threefold F beside Y in HfO2, 2 nm on 1.4 nm of SiO2 with a dipole of +0.2 V was studied in PBEsol, where its equivalent oxide thickness (EOT) equals 1.85 nm.